Calculated properties

reaction Ru(chd)(CO)3* → Ru(CO)3* + chd* on Ru(10-15) precovered with 11.8 H per nm², 1.69 nm² cell, chd: 1,3-cyclohexadiene by RPBE//rev-vdW-DF2 (remark: the clean surface was searched harder than the layer; DFT didn't follow the whole path; it binds differently on the clean surface; the clean surface's value is doubtful) -> ΔE_TS relative to the clean surface (gas-phase reference for both) 2.18 eV
reaction Rh(EtCp)(cod)* → Rh(cyclo[C(CHCH3)CHCHCHCH])(cod)* + H* on Rh(111) precovered with 7.6 O per nm², 1.57 nm² cell, cod: 1,5-cyclooctadiene by RPBE//rev-vdW-DF2 (remark: the layer has a lower arrangement that the search missed; the layer rearranges into a higher form than its reference, and a lower one may exist; the search may have missed a lower arrangement of the layer; it binds differently on the clean surface) -> ΔE_TS relative to the clean surface (gas-phase reference for both) 1.03 eV
reaction Ir(cod)(Cp)* → Ir(Cp)* + cod* on Ir(111) precovered with 7.4 O per nm², 1.61 nm² cell, cod: 1,5-cyclooctadiene by r²SCAN+rVV10//rev-vdW-DF2 (remark: the same calculation in rev-vdW-DF2 missed its lab check on clean surfaces' barriers; DFT didn't follow the whole path; the clean surface's value is doubtful) -> ΔE_TS relative to the clean surface (gas-phase reference for both) -0.44 eV
reaction MoH2Cp2* → MoH2(cyclo[CCHCHCHCH])(Cp)* + H* on Mo(321) precovered with 1.8 (Cp) per nm², surface cell area 1.67 nm² by optB88-vdW//rev-vdW-DF2 (remark: the same calculation in rev-vdW-DF2 missed its lab check on clean surfaces' barriers) -> ΔE_TS relative to the clean surface (gas-phase reference for both) 1.32 eV
reaction RuCl2(CO)3* + H* → RuCl(CO)3* + HCl* on Ru/Si-terminated CsCl-type RuSi(110) precovered with 10.3 H per nm², surface cell area 0.97 nm² by r²SCAN+rVV10//rev-vdW-DF2 (remark: the same calculation in rev-vdW-DF2 missed its lab check on clean surfaces' barriers; the clean surface was searched harder than the layer) -> ΔE_TS relative to the clean surface (gas-phase reference for both) 1.31 eV
the reaction Ru(chd)(CO)3* → Ru(cyclo[CH2CHCHCHCHCH])(CO)3* + H* on Al-terminated RuAl(100) precovered with 1.2 chd per nm², 1.61 nm² cell, chd: 1,3-cyclohexadiene by r²SCAN+rVV10//rev-vdW-DF2 (remark: the same calculation in rev-vdW-DF2 missed its lab check on clean surfaces' barriers; it binds differently on the clean surface) -> ΔE_TS relative to the clean surface (gas-phase reference for both) 0.56 eV
the reaction MoO2Br2* → MoOBr2* + O* on Si-terminated tetragonal MoSi2(112) precovered with 12.1 O per nm², 1.24 nm² cell by rev-vdW-DF2 (remark: this method missed its lab check on clean surfaces' barriers; the layer has a lower arrangement that the search missed; the surface itself rearranges; may include a further rebuilding of the surface; only an estimate, as no saddle converged; it binds differently on the clean surface) -> ΔE_TS relative to the clean surface (gas-phase reference for both) 2.04 eV